Calculated properties

We ran ωB97M-V//ωB97X-D3(BJ) on gaseous GeClI (name: chloroiodogermylene) and found that its change in the cation's energy on relaxing from the neutral's geometry is -0.18 eV and its change in the anion's energy on relaxing from the neutral's geometry is -0.27 eV. We ran r2SCAN-D4//ωB97X-D3(BJ) on the product complex of the gas-phase protolysis Cu(iPr-amd) + HCOOH → Cu(HCOO) + HiPr-amd (singlet; HiPr-amd: N,N'-diisopropylacetamidine, iPr-amd: N,N'-diisopropylacetamidinate) (remark: not checked against measurements) and found that its enthalpy at 298 K relative to the separated reactants is -257.7 kJ/mol. We ran LAK on r2SCAN geometries on an O atom (bonded to 1 In and 3 Zn; 3.28 Å from the defect) at an O vacancy (charge +2; the missing O was bonded to 1 In, 1 Ga and 2 Zn; nearest metals In at 2.2 Å, Ga at 2.4 Å, Zn at 2.4 Å, Zn at 2.5 Å and In at 3.6 Å) in amorphous InGaZnO4 (cooled at 270 K/ps) (remark: such values missed their lab check; a learned potential made the glass; the sign means little, as η is near 1) and found that its quadrupole coupling C_Q of ¹⁷O is 2.69 MHz. We ran hybrid DFT (HSE06) on F on O's site in HfZrO4 (space group Pc) (polar orthorhombic phase, Hf and Zr in alternate (001) planes, charge 0, spin 1/2, on the O site with 1 Hf and 2 Zr at a mean 2.11 Å, about C1 symmetry, nucleus: Zr with 7 O at 2.07 to 2.22 Å, 3.33 Å from the atom with the most spin) (remark: hardly checked against measurements for such a metal; much of the isotropic part may be the PAW potential's error; the isotropic part is numerically unsure by about 3 MHz; the orbital term is left out, and may be large; the isotropic part lacks core polarization) and found that its isotropic ⁹¹Zr hyperfine coupling a is 19.0 MHz. We ran harmonic transition-state theory on r2SCAN+rVV10//rev-vdW-DF2 on the reaction MoO2N* → MoON* + O* on Mo/N-terminated β-Mo2N(001) (remark: the same calculation in rev-vdW-DF2 missed its lab check on barriers) and found that its log10 of the forward rate constant in s⁻¹ (200 °C) is 0.6, its log10 of the forward rate constant in s⁻¹ (300 °C) is 2.8, its log10 of the forward rate constant in s⁻¹ (400 °C) is 4.4 and its log10 of the backward rate constant in s⁻¹ (300 °C, per site at unit coverages) is 9.9. When Ti_Cu in CuAl2 (space group I4/mcm) (rich limits set by the pure elements or spontaneous vacancies, ignoring other compounds) is calculated with DFT (r2SCAN) (remark: not checked against measurements), the solution energy (Cu-rich, Ti from bulk Ti) is 1.36 eV and the solution energy (Al-rich, Ti from bulk Ti) is 0.88 eV. We ran PBEsol on r2SCAN+rVV10 geometries on scandium replacing aluminum paired with a vacancy of nitrogen at the 180-degree domain wall on (10-10) in wurtzite AlN (the zigzag inversion boundary IDB*, charge +1, defect at (0.333, 0.667, 0) and (0.667, 0.333, 0) of the non-polar parent's cell, one defect per 93 Å² of wall) (remark: not checked against measurements; uncorrected for its images' field, which can attract the wall) and found that its binding energy to the wall (positive if they attract) is 0.232 eV and its size of its energy difference between the two domains is 0.001 eV. We ran PBEsol on HSE06 geometries on Al_Ga-N_i in wurtzite GaN (space group P63mc) (charge 0, spin 1/2, about C1 symmetry, nucleus: Ga with 4 N at 1.91 to 1.96 Å, 4.42 Å from the atom with the most spin) and found that its quadrupole coupling eQVzz/h of ⁶⁹Ga is 6.55 MHz and its net spin on the atom (in its Voronoi cell) is 0.003 electrons. We ran PBE0-D3(BJ)//ωB97X-D3(BJ) on the electron-impact fragmentation of BF(NH2)2 gas into the cation B(NH2)2⁺ and the atomic anion F⁻ (remark: not checked against measurements) and found that its thermochemical threshold energy at 0 K is 9.68 eV. When an O atom (bonded to 4 In; 2.65 Å from the defect) at interstitial H (charge -1; as H on metal; nearest metals In at 1.9 Å, In at 2.2 Å, In at 2.6 Å, In at 3.2 Å and In at 3.3 Å) in amorphous In-Ga-Zn oxide (In:Ga:Zn = 10:1:1) is calculated with LAK on r2SCAN geometries (remark: such values missed their lab check; a learned potential made the glass; usually not the lowest form at this charge), the quadrupole coupling C_Q of ¹⁷O is 1.04 MHz. We ran RPBE//rev-vdW-DF2 on HCO adsorbed on Rh(211) (remark: the same calculation in rev-vdW-DF2 missed its lab check) and found that its formation energy (against CH4(g), H2O(g) and H2(g)) is 1.90 eV. When an isolated neutral Cu–In atom pair (lowest electronic state found, relative to the separate atoms) is calculated with scalar-relativistic Hartree-Fock (remark: not checked against measurements), the interaction energy (0.7 Å apart) is 651.9 eV, the interaction energy (0.8 Å apart) is 400.1 eV, the interaction energy (0.9 Å apart) is 253.5 eV, the interaction energy (1 Å apart) is 162.9 eV, the interaction energy (1.1 Å apart) is 103.7 eV and the interaction energy (1.2 Å apart) is 65.63 eV. When bcc W is calculated with RPBE (remark: not checked against measurements), the Fermi surface area summed over both spins is 35.0 Å⁻², the mean Fermi velocity is 9.49 ×10⁵ m/s and the density of states at the Fermi level is 0.425 states/(eV atom). We ran RPBE//rev-vdW-DF2 on an adlayer of NiCp on Ni(111) (0.85 nm² cell) (remark: not checked against measurements) and found that its mean formation energy per adsorbate (1.2 per nm², against Ni(s), CH4(g) and H2(g)) is 6.37 eV, its mean formation energy per adsorbate (2.4 per nm², against Ni(s), CH4(g) and H2(g)) is 6.85 eV, its mean formation energy per adsorbate (3.5 per nm², against Ni(s), CH4(g) and H2(g)) is 7.06 eV and its mean formation energy per adsorbate (4.7 per nm², against Ni(s), CH4(g) and H2(g)) is 7.48 eV. When gaseous SiCl (name: chlorosilylidyne radical) is calculated with binary-encounter-Bethe (BEB) theory on Hartree-Fock orbitals with an ωB97M-V threshold (remark: not checked against measurements), the total electron-impact ionization cross section at 8 eV is 0.173 Å², the total electron-impact ionization cross section at 10 eV is 0.623 Å², the total electron-impact ionization cross section at 12 eV is 1.06 Å², the total electron-impact ionization cross section at 15 eV is 2.13 Å², the total electron-impact ionization cross section at 20 eV is 3.89 Å² and the total electron-impact ionization cross section at 30 eV is 5.93 Å². When the reactant complex for WF6 + Si(NH2)4 → W(NHSi(NH2)3)F5 + HF in the gas phase (singlet; second reactant: a molecular model of an amino group; surface modeled: silicon nitride) is calculated with ωB97X-D3(BJ), the entropy at 298 K and 1 bar relative to the separated reactants is -155.7 J/(mol K) and the total Hirshfeld charge on the first reactant's atoms is -0.27 e. When interstitial B at the Σ3 (112)[1-10] symmetric tilt grain boundary in fluorite CoSi2 (one solute atom per 1.04 nm²) is calculated with DFT-PBEsol (remark: not checked against measurements; the fracture surfaces are metastable), the Rice-Wang change in the work of separation per solute atom (negative if embrittling) (solute left where the cleavage finds it) is -0.28 eV. When gaseous PtO (name: platinum monoxide) is calculated with ωB97M-V without VV10//ωB97X-D3(BJ), the dipole moment is 3.12 D. When the breaking of the Si-Ge bond in a cluster model of SiGe, SiH2F-GeH3, on reaction with HF in the aqueous phase (3 further explicit waters, etchant at 1 mol/L, associative path) is calculated with LC-ωPBE-D3(BJ)/SMD//B3LYP-D4 (remark: this method missed its lab check; ωB97M-V's barriers for Ge and SiGe are far above those from measured etch rates), the Gibbs energy barrier at 25 °C (largest rise from the reactants or any minimum reached first) is 86.6 kJ/mol and the log10 of the Eyring rate per bond in s⁻¹ (25 °C, 1 mol/L of etchant) is -2.4. When HCl adsorbed on an amorphous HfO2 surface carrying 6.7 F per nm² (coverage 0.84 per nm², intact) is calculated with r2SCAN+rVV10 (remark: one small patch, and a learned potential made the glass; the surface is metastable, as it has a lower form; at best metastable, as a reacted form is lower in r2SCAN+rVV10), the net Bader charge on the adsorbate is 0.06 e and the vacuum level shift on adsorption is -0.29 eV. We ran r2SCAN ΔSCF on r2SCAN+rVV10 geometries on a Cl atom (in Cl3Hf; bonded to Hf, and to 2 Zn of the surface) of reacted HfCl4 (split into Cl3Hf (on F, O and Zn) and Cl (on Zn)) on fluorinated wurtzite ZnO(10-10), with 11.9 F per nm² (coverage 0.75 per nm²) (remark: not checked against measurements; the surface is metastable, as it has a lower form; other products may be lower) and found that its core-level Cl 2p3/2 binding-energy shift (relative to Cl bonded to Hf in gaseous HfCl4) is -0.10 eV, its initial-state part of the Cl 2p3/2 shift (relative to Cl bonded to Hf in gaseous HfCl4) is 1.24 eV and its final-state (screening) part of the Cl 2p3/2 shift (relative to Cl bonded to Hf in gaseous HfCl4) is -1.34 eV. We ran r2SCAN-D4//ωB97X-D3(BJ) on the gas-phase ligand exchange Ir(MeCp)(cod) + AlH3 → IrH(cod) + AlH2(MeCp) (cod: 1,5-cyclooctadiene) (remark: not checked against measurements) and found that its reaction enthalpy at 298 K is 126.5 kJ/mol. We ran r2SCAN+rVV10//rev-vdW-DF2 on the reaction Al(CH3CH(CH3)O)I2* → Al(CH3CH(CH3)O)I* + I* on Al-terminated Al3Ti(110) (remark: this method puts whole depositions too far uphill) and found that its reaction energy (each species adsorbed separately) is 0.17 eV. We ran LAK on r2SCAN geometries on an O atom (bonded to 3 Ga; 3.35 Å from the defect) at interstitial H (charge +1; as a hydroxyl; nearest metals Ga at 2.3 Å, Ga at 2.3 Å, Ga at 2.5 Å, Ga at 2.9 Å and In at 3.2 Å) in amorphous indium gallium oxide with an atomic In:Ga ratio of 1:1 (remark: such values missed their lab check; a learned potential made the glass) and found that its quadrupole coupling C_Q of ¹⁷O is 5.18 MHz.